| crystal | space group | system | functional | remark | result |
|---|---|---|---|---|---|
| TiP2O6F2 | P-3m1 | +0.75% biaxial strain in the (0001) plane | r2SCAN+D3(BJ) | - | strain energy E_s 1.142 meV per atom; mean in-plane stress σ_∥ (positive = tensile) 1.927 GPa |
| Sc4Se3STe2 | C2 | -1% biaxial strain in the (010) plane | r²SCAN | - | strain energy E_s 2.142 meV per atom; mean in-plane stress σ_∥ (positive = tensile) -1.311 GPa |
| Zn5Se3STe | Cm | +2% biaxial strain in the (001) plane, other dimensions held | PBEsol | - | strain energy E_s 7.702 meV per atom; mean in-plane stress σ_∥ (positive = tensile) 2.602 GPa |
| CdHgSTe | R3m | -3.6% biaxial strain in the (10-10) plane | rev-vdW-DF2 | - | strain energy E_s 14.01 meV per atom; mean in-plane stress σ_∥ (positive = tensile) -2.051 GPa |
| Ba2Rh2Zn | R-3m | -0.8% biaxial strain in the (0001) plane | PET-OMat-S (machine-learned potential) | - | strain energy E_s 1.207 meV per atom; mean in-plane stress σ_∥ (positive = tensile) -0.733 GPa |
| GaAl2BN4 | I-4 | -3% biaxial strain in the (001) plane | r²SCAN | - | strain energy E_s 21.28 meV per atom; mean in-plane stress σ_∥ (positive = tensile) -12.40 GPa |
| AgAlSe2 | P-4m2 | -1.5% biaxial strain in the (001) plane | r²SCAN | - | strain energy E_s 2.427 meV per atom; mean in-plane stress σ_∥ (positive = tensile) -1.056 GPa |
| Mg2Sc2Ni | I4/mmm | -2% biaxial strain in the (001) plane | MACE-MPA-0 (machine-learned potential) | - | strain energy E_s 4.597 meV per atom; mean in-plane stress σ_∥ (positive = tensile) -1.805 GPa |
| Ge2STe | Cm | +1% biaxial strain in the (001) plane, other dimensions held | PET-MAD-S 1.6 (machine-learned potential) | doubtful: it relaxed to a cell whose proportions differ from the given one's by over 8% | strain energy E_s 1.134 meV per atom; mean in-plane stress σ_∥ (positive = tensile) 0.688 GPa |
| Mg2AgGaTe4 | I-42m | +4.5% uniaxial strain along [001], other dimensions held | AM05 | - | strain energy E_s 11.47 meV per atom; σ_uniaxial (tensile > 0) 2.244 GPa |
| YWN3 | R3c | -3% uniaxial strain along [11-20] | r²SCAN | - | strain energy E_s 6.387 meV per atom; σ_uniaxial (tensile > 0) -6.143 GPa |
| AcCuOTe | P4/nmm | +2% biaxial strain in the (001) plane | r2SCAN+D4 | - | strain energy E_s 6.239 meV per atom; mean in-plane stress σ_∥ (positive = tensile) 2.281 GPa |
| low-pressure magnesium boron nitride | - | +1% biaxial strain in the (11-20) plane, other dimensions held | PET-OMat-S (machine-learned potential) | - | strain energy E_s 1.839 meV per atom; mean in-plane stress σ_∥ (positive = tensile) 2.290 GPa |
| MgZn3O4 | P3m1 | +2.25% uniaxial strain along [0001], other dimensions held | r²SCAN | - | strain energy E_s 3.842 meV per atom; σ_uniaxial (tensile > 0) 4.651 GPa |
| In2S | Cmcm | -1.5% biaxial strain in the (001) plane | PET-OMat-S (machine-learned potential) | - | strain energy E_s 2.885 meV per atom; mean in-plane stress σ_∥ (positive = tensile) -1.235 GPa |
| SnPS3 | R-3 | -3% uniaxial strain along [11-20], other dimensions held | rVV10 | - | strain energy E_s 3.586 meV per atom; σ_uniaxial (tensile > 0) -1.625 GPa |
| B2NP | P3m1 | +3% biaxial strain in the (10-10) plane | r²SCAN | - | strain energy E_s 27.05 meV per atom; mean in-plane stress σ_∥ (positive = tensile) 15.79 GPa |
| zinc oxide (ZnO) | F-43m | +1.6% biaxial strain in the (110) plane | MACE-MPA-0 (machine-learned potential) | - | strain energy E_s 4.107 meV per atom; mean in-plane stress σ_∥ (positive = tensile) 3.294 GPa |
| KTl2InBr4 | P2/m | -1.6% biaxial strain in the (100) plane | r²SCAN | - | strain energy E_s 0.889 meV per atom; mean in-plane stress σ_∥ (positive = tensile) -0.244 GPa |
| wurtzite CdS | P63mc | -1% uniaxial strain along [0001] | Stillinger-Weber (force field) | - | strain energy E_s 0.875 meV per atom; σ_uniaxial (tensile > 0) -1.122 GPa |
| MgHgS2 | P3m1 | +2.25% uniaxial strain along [1-100] | r²SCAN | - | strain energy E_s 1.889 meV per atom; σ_uniaxial (tensile > 0) 1.127 GPa |
| VB2 | R-3m | +1.6% uniaxial strain along [0001] | SevenNet-0 (machine-learned potential) | - | strain energy E_s 2.165 meV per atom; σ_uniaxial (tensile > 0) 5.005 GPa |
| Al3B2As5 | R3m | -1.2% biaxial strain in the (10-10) plane | MS0 | - | strain energy E_s 3.759 meV per atom; mean in-plane stress σ_∥ (positive = tensile) -2.620 GPa |
| InAl3N3P | Pm | -0.75% biaxial strain in the (001) plane | SevenNet-0+D3(BJ) (machine-learned potential) | - | strain energy E_s 0.875 meV per atom; mean in-plane stress σ_∥ (positive = tensile) -1.348 GPa |
| BaAg2SnS2Se2 | C2 | +1% biaxial strain in the (001) plane | PET-OMat-S+D3(BJ) (machine-learned potential) | - | strain energy E_s 0.769 meV per atom; mean in-plane stress σ_∥ (positive = tensile) 0.464 GPa |
| Sb2Se2Te | R-3m | -3% uniaxial strain along [11-20] | r2SCAN+D3(BJ) | - | strain energy E_s 5.455 meV per atom; σ_uniaxial (tensile > 0) -2.053 GPa |
| cesium hexafluoroiodate(V) (CsIF6) | R-3 | -2% biaxial strain in the (10-10) plane | PBEsol | - | strain energy E_s 1.178 meV per atom; mean in-plane stress σ_∥ (positive = tensile) -0.489 GPa |
| SnGe12Si3 | P3m1 | +3% biaxial strain in the (0001) plane | LDA | - | strain energy E_s 20.57 meV per atom; mean in-plane stress σ_∥ (positive = tensile) 4.664 GPa |
| InAlN2 | Pmc21 | -1.6% biaxial strain in the (010) plane | SevenNet-0 (machine-learned potential) | - | strain energy E_s 6.185 meV per atom; mean in-plane stress σ_∥ (positive = tensile) -4.762 GPa |
| GaAl3N4 | R-3m | -0.75% uniaxial strain along [1-100] | PBEsol | - | strain energy E_s 0.801 meV per atom; σ_uniaxial (tensile > 0) -3.891 GPa |
| θ-aluminum oxide | C2/m | +1% biaxial strain in the (001) plane | PBEsol | - | strain energy E_s 2.270 meV per atom; mean in-plane stress σ_∥ (positive = tensile) 3.844 GPa |
| Li2InGaSe4 | I-4 | +3% uniaxial strain along [001] | r2SCAN+D3(BJ) | - | strain energy E_s 1.864 meV per atom; σ_uniaxial (tensile > 0) 0.869 GPa |